Calculated properties

- AlN (aluminum nitride), Be_{Al}–H_{i} pair, global-minimum configuration found for each charge state: DD-r2SCAN (remark: not checked against measurements) lowest principal value of the force dipole tensor at defect charge q = 0 (positive when it dilates the crystal) -3.5 eV, intermediate principal elastic dipole component, charge 0 (sign convention: positive = expansive) -3.5 eV, maximum eigenvalue of the elastic dipole tensor Pij for q = 0 (positive = expansive) 6.0 eV
- β-gallium oxide, Ca_{Ga}–Zr_{Ga} pair, global-minimum configuration found for each charge state: HSEsol (remark: not checked against measurements) lowest principal value of the force dipole tensor at defect charge q = 0 (positive when it dilates the crystal) 22.0 eV, intermediate principal elastic dipole component, charge 0 (sign convention: positive = expansive) 24.3 eV, maximum eigenvalue of the elastic dipole tensor Pij for q = 0 (positive = expansive) 27.0 eV
- monoclinic hafnium oxide, Sr_{Hf}–Ta_{Hf} pair, global-minimum configuration found for each charge state: DD-r2SCAN (remark: the supercell may bias an open shell's anisotropy; not checked against measurements) lowest principal value of the force dipole tensor at defect charge q = 0 (positive when it dilates the crystal) 8.2 eV, intermediate principal elastic dipole component, charge 0 (sign convention: positive = expansive) 11.1 eV, maximum eigenvalue of the elastic dipole tensor Pij for q = 0 (positive = expansive) 20.3 eV
- baddeleyite (zirconia), N_{O}–Sc_{Zr} pair, global-minimum configuration found for each charge state: r2SCAN (remark: the spin is unsure; not checked against measurements) lowest diagonal component of the elastic dipole tensor in its principal axes, for charge state +2 and a Fermi level at the valence band edge (positive if it swells the crystal) -4.2 eV, intermediate principal component of the defect elastic dipole in charge state +2, Fermi energy at the valence-band maximum, positive for a defect that expands the host -0.3 eV, largest eigenvalue of the defect force-dipole tensor at charge +2, with the Fermi level at the valence band edge (positive when the defect expands the lattice) 8.5 eV
- theta-alumina, Sb_{i} center, in the lowest-lying minimum on its diffusion path: r2SCAN (remark: not checked against measurements) lowest diagonal component of the elastic dipole tensor in its principal axes, for charge state -1 and a Fermi level at the valence band edge (positive if it swells the crystal) 21.3 eV, intermediate principal component of the defect elastic dipole in charge state -1, Fermi energy at the valence-band maximum, positive for a defect that expands the host 32.1 eV, largest eigenvalue of the defect force-dipole tensor at charge -1, with the Fermi level at the valence band edge (positive when the defect expands the lattice) 67.2 eV
- 4H-silicon carbide, Mg_{Si}–Sc_{Si} pair, global-minimum configuration found for each charge state: HSE06 (remark: the spin is unsure; not checked against measurements) lowest principal value of the force dipole tensor at defect charge q = 0 (positive when it dilates the crystal) 20.7 eV, intermediate principal elastic dipole component, charge 0 (sign convention: positive = expansive) 26.1 eV, maximum eigenvalue of the elastic dipole tensor Pij for q = 0 (positive = expansive) 26.8 eV
- AlAs (aluminum arsenide), Si_{Al}–V_{Al} pair, global-minimum configuration found for each charge state: DD-r2SCAN (remark: the spin is unsure; not checked against measurements) lowest principal value of the force dipole tensor at defect charge q = 0 (positive when it dilates the crystal) -7.9 eV, intermediate principal elastic dipole component, charge 0 (sign convention: positive = expansive) -7.5 eV, maximum eigenvalue of the elastic dipole tensor Pij for q = 0 (positive = expansive) -1.8 eV
- GaN (gallium nitride), Ca_{Ga}–Fe_{Ga} pair, global-minimum configuration found for each charge state: HSE06 (remark: not checked against measurements) lowest diagonal component of the elastic dipole tensor in its principal axes, for charge state -1 and a Fermi level at the valence band edge (positive if it swells the crystal) 13.1 eV, intermediate principal component of the defect elastic dipole in charge state -1, Fermi energy at the valence-band maximum, positive for a defect that expands the host 15.5 eV, largest eigenvalue of the defect force-dipole tensor at charge -1, with the Fermi level at the valence band edge (positive when the defect expands the lattice) 15.9 eV
- GaP (gallium phosphide), Zn_{Ga}–H_{i} pair, global-minimum configuration found for each charge state: DD-r2SCAN (remark: not checked against measurements) lowest principal value of the force dipole tensor at defect charge q = 0 (positive when it dilates the crystal) 4.2 eV, intermediate principal elastic dipole component, charge 0 (sign convention: positive = expansive) 4.2 eV, maximum eigenvalue of the elastic dipole tensor Pij for q = 0 (positive = expansive) 6.9 eV
- ZnO (zinc oxide), Pt_{Zn} center, global-minimum configuration found for each charge state: r2SCAN (remark: not checked against measurements) lowest diagonal component of the elastic dipole tensor in its principal axes, for charge state +1 and a Fermi level at the valence band edge (positive if it swells the crystal) 3.5 eV, intermediate principal component of the defect elastic dipole in charge state +1, Fermi energy at the valence-band maximum, positive for a defect that expands the host 6.8 eV, largest eigenvalue of the defect force-dipole tensor at charge +1, with the Fermi level at the valence band edge (positive when the defect expands the lattice) 15.8 eV
- HfSiO4 [I41/amd], interstitial Be, in the lowest form on its migration path: r2SCAN (remark: not checked against measurements) lowest diagonal component of the elastic dipole tensor in its principal axes, for charge state +2 and a Fermi level at the valence band edge (positive if it swells the crystal) 3.6 eV, intermediate principal component of the defect elastic dipole in charge state +2, Fermi energy at the valence-band maximum, positive for a defect that expands the host 6.1 eV, largest eigenvalue of the defect force-dipole tensor at charge +2, with the Fermi level at the valence band edge (positive when the defect expands the lattice) 7.2 eV
- diamond cubic Si [Fd-3m], Se on Si's site next to interstitial H, in its lowest form at each charge: r2SCAN lowest diagonal component of the elastic dipole tensor in its principal axes, for charge state +1 and a Fermi level at the valence band edge (positive if it swells the crystal) 4.2 eV, intermediate principal component of the defect elastic dipole in charge state +1, Fermi energy at the valence-band maximum, positive for a defect that expands the host 4.2 eV, largest eigenvalue of the defect force-dipole tensor at charge +1, with the Fermi level at the valence band edge (positive when the defect expands the lattice) 9.0 eV
- diamond-cubic Ge [Fd-3m], P on Ge's site next to a vacancy of Ge, in its lowest form at each charge: HSE06 (remark: the spin is unsure) lowest diagonal component of the elastic dipole tensor in its principal axes, for charge state -1 and a Fermi level at the valence band edge (positive if it swells the crystal) -13.2 eV, intermediate principal component of the defect elastic dipole in charge state -1, Fermi energy at the valence-band maximum, positive for a defect that expands the host -13.2 eV, largest eigenvalue of the defect force-dipole tensor at charge -1, with the Fermi level at the valence band edge (positive when the defect expands the lattice) -1.2 eV
- cubic yttrium oxide, Al_{Y}–Hf_{Y} pair, global-minimum configuration found for each charge state: DD-r2SCAN (remark: the supercell may bias an open shell's anisotropy; unreliable, as a carrier is only weakly bound; not checked against measurements) lowest principal value of the force dipole tensor at defect charge q = 0 (positive when it dilates the crystal) -23.2 eV, intermediate principal elastic dipole component, charge 0 (sign convention: positive = expansive) -10.0 eV, maximum eigenvalue of the elastic dipole tensor Pij for q = 0 (positive = expansive) -7.6 eV
- Si2N2O [Cmc21], N on O's site next to interstitial H, in its lowest form at each charge: HSEsol (remark: the pair may not be bound; not checked against measurements) lowest diagonal component of the elastic dipole tensor in its principal axes, for charge state -2 and a Fermi level at the valence band edge (positive if it swells the crystal) 3.5 eV, intermediate principal component of the defect elastic dipole in charge state -2, Fermi energy at the valence-band maximum, positive for a defect that expands the host 7.5 eV, largest eigenvalue of the defect force-dipole tensor at charge -2, with the Fermi level at the valence band edge (positive when the defect expands the lattice) 21.2 eV
- α-quartz SiO2 [P3221], Zr on Si's site next to interstitial Cu, in its lowest form at each charge: HSE06 (remark: the supercell may bias an open shell's anisotropy; not checked against measurements) lowest diagonal component of the elastic dipole tensor in its principal axes, for charge state +2 and a Fermi level at the valence band edge (positive if it swells the crystal) -4.0 eV, intermediate principal component of the defect elastic dipole in charge state +2, Fermi energy at the valence-band maximum, positive for a defect that expands the host 0.7 eV, largest eigenvalue of the defect force-dipole tensor at charge +2, with the Fermi level at the valence band edge (positive when the defect expands the lattice) 11.2 eV
- zircon-type ZrSiO4, La_{Zr}–N_{O} pair, global-minimum configuration found for each charge state: DD-r2SCAN (remark: the spin is unsure; the supercell may bias an open shell's anisotropy; not checked against measurements) lowest principal value of the force dipole tensor at defect charge q = 0 (positive when it dilates the crystal) 26.3 eV, intermediate principal elastic dipole component, charge 0 (sign convention: positive = expansive) 28.8 eV, maximum eigenvalue of the elastic dipole tensor Pij for q = 0 (positive = expansive) 33.7 eV
- α-beryllium oxide, F_{O}–Li_{Be} pair, global-minimum configuration found for each charge state: DD-r2SCAN (remark: the pair may not be bound; not checked against measurements) lowest diagonal component of the elastic dipole tensor in its principal axes, for charge state -2 and a Fermi level at the valence band edge (positive if it swells the crystal) 15.4 eV, intermediate principal component of the defect elastic dipole in charge state -2, Fermi energy at the valence-band maximum, positive for a defect that expands the host 19.2 eV, largest eigenvalue of the defect force-dipole tensor at charge -2, with the Fermi level at the valence band edge (positive when the defect expands the lattice) 30.5 eV
- beta-silicon nitride [P63/m], Hf_{Si}–Hf_{Si} pair, global-minimum configuration found for each charge state: HSE06 (remark: the supercell may bias an open shell's anisotropy; not checked against measurements) lowest diagonal component of the elastic dipole tensor in its principal axes, for charge state -1 and a Fermi level at the valence band edge (positive if it swells the crystal) 28.5 eV, intermediate principal component of the defect elastic dipole in charge state -1, Fermi energy at the valence-band maximum, positive for a defect that expands the host 39.4 eV, largest eigenvalue of the defect force-dipole tensor at charge -1, with the Fermi level at the valence band edge (positive when the defect expands the lattice) 54.7 eV
- quartz-type germanium dioxide, Mg_{Ge} center, global-minimum configuration found for each charge state: r2SCAN (remark: the supercell may bias an open shell's anisotropy; not checked against measurements) lowest diagonal component of the elastic dipole tensor in its principal axes, for charge state -1 and a Fermi level at the valence band edge (positive if it swells the crystal) -2.7 eV, intermediate principal component of the defect elastic dipole in charge state -1, Fermi energy at the valence-band maximum, positive for a defect that expands the host 0.7 eV, largest eigenvalue of the defect force-dipole tensor at charge -1, with the Fermi level at the valence band edge (positive when the defect expands the lattice) 5.2 eV
- InP (indium phosphide), Mg_{In}–O_{P} pair, global-minimum configuration found for each charge state: HSE06 lowest principal value of the force dipole tensor at defect charge q = 0 (positive when it dilates the crystal) -11.6 eV, intermediate principal elastic dipole component, charge 0 (sign convention: positive = expansive) -11.6 eV, maximum eigenvalue of the elastic dipole tensor Pij for q = 0 (positive = expansive) -11.3 eV
- diamond (carbon), S_{C}–H_{i} pair, global-minimum configuration found for each charge state: HSE06 lowest principal value of the force dipole tensor at defect charge q = 0 (positive when it dilates the crystal) 16.4 eV, intermediate principal elastic dipole component, charge 0 (sign convention: positive = expansive) 24.6 eV, maximum eigenvalue of the elastic dipole tensor Pij for q = 0 (positive = expansive) 49.8 eV
- HfZrO4 (HZO) [Pc], Ga_{Hf}–Y_{Zr} pair, ordered alloy, lowest-energy configuration for each charge state: r2SCAN (remark: the pair may not be bound; not checked against measurements) lowest diagonal component of the elastic dipole tensor in its principal axes, for charge state -2 and a Fermi level at the valence band edge (positive if it swells the crystal) 4.5 eV, intermediate principal component of the defect elastic dipole in charge state -2, Fermi energy at the valence-band maximum, positive for a defect that expands the host 7.4 eV, largest eigenvalue of the defect force-dipole tensor at charge -2, with the Fermi level at the valence band edge (positive when the defect expands the lattice) 15.8 eV